Relaxed structures from a DFT study of P on N's site at the perfect basal screw dislocation in GaN (P63mc)

They can include metastable forms and reference structures, such as a clean host or a free molecule. Learned potentials proposed many of the starting structures, and made any amorphous part.

The defect in the perfect supercell (Ga288N287P, charge +2), relaxed in r2SCAN:
576
Lattice="16.5425 -15.5511 0 16.5425 15.5511 0 0 0 12.7345" pbc="T T T"
Ga 12.855 -10.34 0.004
N 12.862 -8.402 0.002
Ga 14.701 -7.76 -0.001
N 20.216 -5.821 -0.001
N 25.732 -5.824 0.007
Ga 23.891 -5.189 0.003
N 18.378 -3.23 -0.001
N 23.897 -3.234 0.007
N 29.464 -3.191 0.026
Ga 20.215 -2.596 0.002
Ga 25.729 -2.604 0.013
N 20.216 -0.644 0.004
N 25.732 -0.643 0.017
Ga 18.376 -0.006 0.001
Ga 23.878 -0.006 0.009
Ga 29.097 0.107 0.039
N 18.38 1.946 0
N 23.897 1.945 0.007
N 29.403 1.965 0.021
Ga 20.216 2.579 0.002
Ga 25.723 2.596 0.01
N 14.7 4.536 0
N 20.222 4.531 0
N 25.735 4.541 0.006
Ga 23.891 5.178 0.002
N 12.859 7.125 0.002
Ga 9.187 7.77 0
Ga 12.88 10.357 0.01
Ga 14.801 12.859 0.061
N 31.967 -0.761 0.236
P 17.087 14.775 1.189
Ga 4.591 0.003 1.55
N 15.551 -13.447 1.634
Ga 17.461 -12.948 1.555
N 11.946 -10.991 1.601
N 17.453 -11.005 1.576
Ga 21.141 -10.354 1.582
Ga 15.617 -10.347 1.592
N 10.108 -8.412 1.592
N 15.619 -8.405 1.591
N 21.134 -8.409 1.588
Ga 11.94 -7.758 1.592
Ga 17.459 -7.764 1.587
Ga 22.974 -7.775 1.589
N 6.439 -5.831 1.584
N 11.946 -5.814 1.589
N 17.459 -5.818 1.59
N 22.973 -5.824 1.594
Ga 10.108 -5.18 1.587
Ga 15.622 -5.176 1.59
Ga 21.134 -5.185 1.592
Ga 26.648 -5.195 1.599
N 4.591 -3.243 1.574
N 10.107 -3.23 1.583
N 15.621 -3.228 1.589
N 21.136 -3.234 1.594
N 26.658 -3.233 1.603
Ga 6.434 -2.6 1.576
Ga 11.946 -2.591 1.586
Ga 17.459 -2.592 1.591
Ga 22.971 -2.6 1.599
Ga 28.493 -2.621 1.617
N 6.418 -0.644 1.574
N 11.944 -0.64 1.586
N 17.459 -0.641 1.592
N 22.973 -0.646 1.601
N 28.474 -0.645 1.643
Ga 10.109 -0.003 1.581
Ga 15.621 -0.004 1.589
Ga 21.13 -0.008 1.596
Ga 26.585 0.002 1.63
N 10.103 1.949 1.582
N 15.621 1.948 1.59
N 21.138 1.944 1.595
N 26.651 1.949 1.606
N 4.585 1.953 1.567
Ga 6.436 2.592 1.575
Ga 11.943 2.584 1.586
Ga 17.459 2.58 1.592
Ga 22.971 2.584 1.598
Ga 28.467 2.631 1.637
N 6.427 4.543 1.583
N 11.94 4.537 1.589
N 17.461 4.534 1.592
N 22.981 4.534 1.595
Ga 10.105 5.178 1.587
Ga 15.621 5.163 1.592
Ga 21.14 5.163 1.593
Ga 26.64 5.195 1.598
N 10.106 7.135 1.592
N 15.62 7.123 1.596
N 21.147 7.114 1.59
Ga 17.469 7.73 1.59
Ga 11.944 7.764 1.593
Ga 22.98 7.765 1.589
N 11.951 9.73 1.595
N 17.473 9.695 1.586
Ga 15.597 10.229 1.619
Ga 21.145 10.344 1.58
Ga 17.464 12.594 1.585
N 15.585 12.159 1.661
Ga 31.77 0.287 1.864
N 3.606 -0.652 3.123
N 18.357 -13.58 3.164
N 20.208 -11.003 3.169
N 14.687 -10.941 3.205
Ga 18.374 -10.355 3.171
Ga 12.843 -10.326 3.2
N 12.858 -8.392 3.186
N 18.374 -8.411 3.178
N 23.89 -8.418 3.18
Ga 9.189 -7.773 3.185
Ga 14.701 -7.761 3.185
Ga 20.215 -7.77 3.179
N 9.192 -5.823 3.179
N 14.703 -5.816 3.182
N 20.215 -5.822 3.183
N 25.731 -5.827 3.189
Ga 7.355 -5.19 3.175
Ga 12.865 -5.177 3.181
Ga 18.378 -5.179 3.181
Ga 23.889 -5.191 3.187
N 7.35 -3.236 3.167
N 12.865 -3.228 3.178
N 18.379 -3.23 3.183
N 23.892 -3.237 3.19
N 29.392 -3.245 3.213
Ga 3.669 -2.625 3.161
Ga 9.19 -2.594 3.173
Ga 14.703 -2.59 3.181
Ga 20.215 -2.596 3.186
Ga 25.725 -2.609 3.201
N 25.718 -0.65 3.214
N 9.183 -0.642 3.171
N 14.702 -0.64 3.181
N 20.217 -0.644 3.188
Ga 7.351 -0.003 3.16
Ga 12.865 -0.003 3.177
Ga 18.377 -0.007 3.184
Ga 23.871 -0.007 3.2
N 7.345 1.949 3.166
N 12.862 1.949 3.178
N 18.38 1.945 3.184
N 23.892 1.944 3.191
N 29.39 1.962 3.214
Ga 3.683 2.608 3.156
Ga 9.188 2.588 3.173
Ga 14.701 2.582 3.181
Ga 20.216 2.579 3.187
Ga 25.718 2.596 3.202
N 9.184 4.542 3.178
N 14.699 4.536 3.184
N 20.222 4.532 3.186
N 25.734 4.543 3.19
Ga 7.349 5.181 3.176
Ga 12.858 5.166 3.182
Ga 18.382 5.162 3.186
Ga 23.891 5.179 3.188
N 12.852 7.121 3.187
N 18.386 7.118 3.187
N 23.898 7.13 3.183
Ga 14.693 7.726 3.201
Ga 20.23 7.743 3.182
Ga 9.186 7.768 3.185
N 14.684 9.676 3.22
N 20.237 9.697 3.176
Ga 12.856 10.34 3.203
Ga 18.398 10.279 3.204
N 18.394 12.242 3.208
Ga 14.686 12.908 3.215
Ga 14.653 -12.848 3.267
N 31.113 -0.664 3.32
Ga 29.294 0.013 3.29
Ga 1.84 0.072 3.306
N 6.415 -0.646 4.744
Ga 4.591 -0.006 4.744
N 4.58 1.943 4.744
N 15.605 -13.595 4.789
Ga 17.438 -12.929 4.776
N 11.941 -11 4.787
N 17.45 -10.994 4.765
Ga 21.134 -10.363 4.764
Ga 15.62 -10.328 4.797
N 10.109 -8.413 4.776
N 15.621 -8.393 4.781
N 21.132 -8.415 4.769
Ga 11.941 -7.761 4.782
Ga 17.462 -7.762 4.772
Ga 22.972 -7.779 4.772
N 6.438 -5.83 4.768
N 11.947 -5.816 4.774
N 17.461 -5.816 4.773
N 22.972 -5.827 4.778
Ga 10.109 -5.181 4.77
Ga 15.622 -5.177 4.774
Ga 21.134 -5.185 4.776
Ga 26.641 -5.199 4.787
N 4.593 -3.238 4.752
N 10.108 -3.231 4.763
N 15.622 -3.229 4.773
N 21.135 -3.234 4.778
N 26.639 -3.243 4.794
Ga 6.435 -2.603 4.757
Ga 11.947 -2.591 4.769
Ga 17.459 -2.592 4.775
Ga 22.97 -2.601 4.785
Ga 28.469 -2.615 4.811
N 0.876 -0.66 4.768
N 28.431 -0.655 4.85
N 11.945 -0.64 4.767
N 17.459 -0.642 4.776
N 22.97 -0.647 4.79
Ga 10.11 -0.002 4.76
Ga 15.621 -0.004 4.773
Ga 21.129 -0.008 4.782
Ga 26.604 -0.002 4.82
N 10.104 1.95 4.763
N 15.621 1.948 4.773
N 21.137 1.944 4.779
N 26.638 1.948 4.793
Ga 6.43 2.589 4.756
Ga 11.944 2.585 4.77
Ga 17.46 2.579 4.776
Ga 22.97 2.585 4.784
Ga 28.461 2.607 4.814
N 6.424 4.54 4.765
N 11.941 4.538 4.776
N 17.462 4.532 4.777
N 22.979 4.536 4.779
Ga 10.104 5.176 4.771
Ga 15.621 5.159 4.78
Ga 21.139 5.168 4.779
Ga 26.641 5.191 4.786
N 10.102 7.131 4.777
N 15.621 7.111 4.787
N 21.144 7.121 4.776
Ga 17.458 7.738 4.782
Ga 11.94 7.76 4.782
Ga 22.979 7.767 4.774
N 11.938 9.718 4.791
N 17.453 9.695 4.784
Ga 15.618 10.334 4.79
Ga 21.146 10.351 4.767
N 15.615 12.304 4.798
Ga 17.453 12.919 4.77
Ga 32.129 0.003 4.852
N 18.371 -13.603 6.34
N 7.354 -3.236 6.346
Ga 3.679 -2.61 6.347
N 3.667 -0.648 6.327
N 9.188 -0.642 6.348
Ga 7.357 -0.004 6.337
N 7.346 1.948 6.344
Ga 3.674 2.594 6.343
Ga 14.692 -12.951 6.397
N 14.7 -11.005 6.375
N 20.212 -11.009 6.353
Ga 12.861 -10.356 6.378
Ga 18.381 -10.355 6.358
N 12.865 -8.41 6.369
N 18.377 -8.41 6.362
N 23.889 -8.419 6.364
Ga 9.19 -7.775 6.368
Ga 14.7 -7.759 6.372
Ga 20.217 -7.772 6.362
N 9.193 -5.825 6.362
N 14.702 -5.814 6.367
N 20.216 -5.823 6.367
N 25.727 -5.83 6.378
Ga 7.357 -5.19 6.358
Ga 12.865 -5.176 6.366
Ga 18.379 -5.18 6.366
Ga 23.888 -5.192 6.372
N 12.865 -3.228 6.361
N 18.378 -3.231 6.367
N 23.889 -3.238 6.377
N 29.405 -3.241 6.391
Ga 9.193 -2.595 6.354
Ga 14.703 -2.59 6.364
Ga 20.215 -2.596 6.37
Ga 25.721 -2.605 6.388
N 31.226 -0.651 6.427
N 14.702 -0.64 6.364
N 20.215 -0.645 6.373
N 25.714 -0.649 6.405
Ga 1.838 -0.004 6.35
Ga 12.865 -0.003 6.36
Ga 18.376 -0.007 6.369
Ga 23.876 -0.007 6.386
Ga 29.389 -0.005 6.416
N 12.862 1.949 6.361
N 18.379 1.945 6.368
N 23.89 1.945 6.377
N 29.402 1.948 6.387
Ga 9.188 2.588 6.354
Ga 14.701 2.581 6.366
Ga 20.215 2.58 6.371
Ga 25.719 2.592 6.386
N 9.184 4.541 6.362
N 14.699 4.534 6.37
N 20.22 4.532 6.369
N 25.732 4.541 6.377
Ga 7.349 5.18 6.357
Ga 12.863 5.172 6.367
Ga 18.381 5.165 6.369
Ga 23.891 5.179 6.372
N 12.862 7.129 6.372
N 18.385 7.119 6.369
N 23.898 7.13 6.365
Ga 9.184 7.767 6.369
Ga 14.701 7.757 6.374
Ga 20.222 7.758 6.364
N 14.7 9.716 6.381
N 20.222 9.716 6.356
Ga 12.862 10.349 6.381
Ga 18.385 10.343 6.364
N 18.381 12.303 6.352
Ga 14.697 12.939 6.397
Ga 17.462 -12.947 7.937
N 17.458 -11.002 7.946
Ga 21.139 -10.364 7.944
N 6.439 -5.831 7.949
N 4.605 -3.243 7.931
N 10.11 -3.232 7.946
Ga 6.444 -2.601 7.938
N 0.914 -0.656 7.907
N 6.448 -0.647 7.928
Ga 4.625 -0.004 7.909
Ga 10.112 -0.002 7.942
N 4.595 1.949 7.927
N 10.105 1.95 7.946
Ga 6.438 2.591 7.938
N 6.429 4.542 7.949
Ga 21.146 10.351 7.946
Ga 17.469 12.936 7.946
N 15.625 -13.607 7.976
N 11.947 -11.008 7.969
Ga 15.622 -10.356 7.963
N 10.111 -8.417 7.959
N 15.621 -8.41 7.96
N 21.134 -8.415 7.952
Ga 11.945 -7.769 7.96
Ga 17.459 -7.765 7.954
Ga 22.973 -7.778 7.956
N 11.948 -5.821 7.956
N 17.459 -5.819 7.957
N 22.972 -5.826 7.964
Ga 10.111 -5.183 7.953
Ga 15.622 -5.175 7.958
Ga 21.134 -5.185 7.959
Ga 26.649 -5.195 7.968
N 15.621 -3.227 7.957
N 21.135 -3.234 7.963
N 26.655 -3.237 7.976
Ga 11.947 -2.591 7.952
Ga 17.459 -2.592 7.959
Ga 22.97 -2.601 7.969
Ga 28.489 -2.605 7.985
N 11.946 -0.64 7.95
N 17.458 -0.642 7.96
N 22.967 -0.648 7.974
N 28.492 -0.645 8.011
Ga 15.62 -0.005 7.957
Ga 21.128 -0.008 7.966
Ga 26.646 -0.005 7.981
Ga 32.171 -0.009 7.998
N 15.62 1.946 7.957
N 21.136 1.943 7.963
N 26.652 1.947 7.974
Ga 11.945 2.587 7.952
Ga 17.458 2.579 7.959
Ga 22.968 2.585 7.967
Ga 28.482 2.596 7.975
N 11.942 4.541 7.958
N 17.459 4.532 7.958
N 22.977 4.536 7.963
Ga 10.106 5.178 7.954
Ga 15.621 5.168 7.959
Ga 21.138 5.171 7.959
Ga 26.648 5.186 7.965
N 10.105 7.133 7.96
N 15.623 7.124 7.962
N 21.143 7.125 7.954
Ga 11.943 7.764 7.964
Ga 17.463 7.753 7.956
Ga 22.979 7.767 7.956
N 11.946 9.722 7.973
N 17.462 9.711 7.952
Ga 15.627 10.348 7.968
N 15.627 12.312 7.982
Ga 1.902 0.007 9.428
N 18.391 -13.592 9.515
N 20.218 -11.002 9.537
Ga 18.386 -10.35 9.532
N 18.379 -8.406 9.544
N 23.892 -8.416 9.548
Ga 9.191 -7.775 9.549
Ga 14.702 -7.761 9.549
Ga 20.218 -7.769 9.543
N 9.195 -5.826 9.545
N 14.703 -5.816 9.548
Ga 7.359 -5.191 9.54
Ga 12.865 -5.177 9.547
Ga 18.378 -5.18 9.549
N 7.358 -3.238 9.531
N 12.864 -3.228 9.545
Ga 3.698 -2.608 9.522
Ga 9.196 -2.595 9.538
Ga 14.702 -2.59 9.548
N 3.719 -0.649 9.494
N 9.2 -0.643 9.534
N 14.7 -0.64 9.548
Ga 7.372 -0.004 9.52
Ga 12.863 -0.003 9.544
N 7.352 1.949 9.529
N 12.861 1.949 9.545
Ga 3.691 2.602 9.521
Ga 9.193 2.59 9.538
Ga 14.7 2.582 9.547
N 9.187 4.543 9.546
N 14.699 4.535 9.549
Ga 7.353 5.183 9.54
Ga 12.862 5.175 9.55
Ga 18.382 5.162 9.547
N 18.388 7.115 9.542
N 23.9 7.129 9.547
Ga 20.225 7.755 9.545
N 20.229 9.71 9.539
Ga 18.394 10.337 9.534
N 18.404 12.293 9.52
Ga 14.708 -12.953 9.56
N 14.704 -11.008 9.555
Ga 12.866 -10.356 9.553
N 12.867 -8.412 9.552
N 20.216 -5.821 9.55
N 25.733 -5.825 9.561
Ga 23.891 -5.191 9.555
N 18.378 -3.231 9.551
N 23.897 -3.236 9.56
N 29.423 -3.233 9.575
Ga 20.214 -2.596 9.554
Ga 25.732 -2.608 9.565
N 25.727 -0.651 9.566
N 20.214 -0.645 9.557
N 31.268 -0.646 9.635
Ga 18.375 -0.007 9.552
Ga 23.88 -0.008 9.559
Ga 29.43 0.007 9.579
N 18.379 1.945 9.551
N 23.895 1.944 9.558
N 29.416 1.952 9.57
Ga 20.215 2.579 9.553
Ga 25.722 2.592 9.557
N 20.221 4.531 9.55
N 25.735 4.539 9.558
Ga 23.893 5.178 9.553
N 12.863 7.133 9.556
Ga 9.188 7.77 9.552
Ga 14.703 7.757 9.552
N 14.706 9.717 9.558
Ga 12.87 10.353 9.56
Ga 14.72 12.939 9.583
N 1.019 -0.657 10.976
Ga 17.474 -12.913 11.095
N 11.946 -11 11.15
N 17.456 -10.981 11.123
Ga 21.144 -10.353 11.125
Ga 15.621 -10.337 11.134
N 10.11 -8.414 11.143
N 15.62 -8.399 11.141
N 21.136 -8.408 11.135
Ga 11.944 -7.765 11.141
Ga 17.462 -7.764 11.137
Ga 22.975 -7.775 11.139
N 6.444 -5.833 11.132
N 11.947 -5.819 11.139
N 17.459 -5.818 11.14
N 22.974 -5.823 11.146
Ga 10.11 -5.182 11.137
Ga 15.622 -5.177 11.141
Ga 21.135 -5.185 11.143
N 4.607 -3.245 11.118
N 10.108 -3.232 11.133
N 15.621 -3.229 11.14
N 21.137 -3.234 11.146
Ga 6.447 -2.604 11.123
Ga 11.946 -2.591 11.137
Ga 17.458 -2.592 11.142
Ga 22.971 -2.6 11.15
N 6.464 -0.649 11.113
N 11.945 -0.64 11.137
N 17.458 -0.642 11.144
Ga 4.653 -0.004 11.077
Ga 10.11 -0.003 11.132
Ga 15.619 -0.004 11.14
Ga 21.13 -0.008 11.147
Ga 26.606 -0.002 11.143
Ga 32.31 0.01 11.137
N 15.62 1.948 11.14
N 21.139 1.944 11.145
N 4.602 1.951 11.114
N 10.104 1.95 11.132
Ga 6.445 2.594 11.121
Ga 11.944 2.585 11.136
Ga 17.459 2.579 11.142
Ga 22.972 2.584 11.149
Ga 28.472 2.619 11.128
N 6.432 4.545 11.132
N 11.942 4.539 11.14
N 17.461 4.532 11.141
N 22.981 4.534 11.145
Ga 10.107 5.18 11.138
Ga 15.621 5.16 11.14
Ga 21.14 5.165 11.14
Ga 26.643 5.192 11.147
N 10.108 7.137 11.143
N 15.623 7.114 11.139
N 21.147 7.117 11.133
Ga 17.463 7.731 11.13
Ga 11.945 7.769 11.147
Ga 22.981 7.765 11.138
N 17.466 9.683 11.117
Ga 15.641 10.328 11.143
Ga 21.151 10.347 11.127
Ga 17.511 12.927 11.111
N 15.637 -13.602 11.164
Ga 26.651 -5.193 11.151
N 26.667 -3.231 11.162
Ga 28.506 -2.618 11.165
N 22.974 -0.646 11.152
N 28.499 -0.648 11.17
N 26.654 1.946 11.155
N 11.952 9.735 11.158
N 15.662 12.299 11.161
Ga 1.994 0.103 12.46
N 18.404 -13.536 12.679
Ga 14.695 -12.905 12.711
N 14.694 -10.98 12.726
N 20.223 -10.983 12.72
Ga 18.382 -10.352 12.721
N 18.377 -8.408 12.73
N 23.891 -8.415 12.732
Ga 9.189 -7.773 12.733
Ga 20.217 -7.77 12.729
N 9.193 -5.824 12.729
N 14.702 -5.815 12.733
Ga 7.356 -5.19 12.726
Ga 12.865 -5.176 12.731
Ga 18.378 -5.18 12.732
N 7.351 -3.236 12.722
N 12.864 -3.227 12.729
Ga 3.687 -2.624 12.706
Ga 9.192 -2.594 12.725
Ga 14.702 -2.59 12.732
N 3.73 -0.654 12.669
N 9.188 -0.642 12.725
N 14.701 -0.639 12.732
Ga 7.357 -0.004 12.718
Ga 12.864 -0.003 12.729
N 7.347 1.949 12.719
N 12.861 1.949 12.729
Ga 3.71 2.632 12.703
Ga 9.19 2.589 12.724
Ga 14.7 2.582 12.732
N 9.185 4.543 12.729
Ga 7.351 5.183 12.726
Ga 12.86 5.169 12.733
Ga 18.382 5.16 12.732
N 18.388 7.116 12.729
N 23.898 7.129 12.732
Ga 14.699 7.735 12.727
Ga 20.235 7.737 12.729
N 14.703 9.692 12.726
N 20.248 9.687 12.721
Ga 18.41 10.267 12.695
N 18.417 12.211 12.683
